First-principles data

With PET-OMat-S (machine-learned potential), we obtain for SnBe₃S₂Te₂ (P3m1, #156) (under 6 GPa pressure) (remark: without LO-TO splitting) an ω_max(Γ) of 701 cm-1. Calculations on MgRuCuSi (F-43m) with PBEsol yield a room-temperature resistivity of 15.4 μΩ·cm.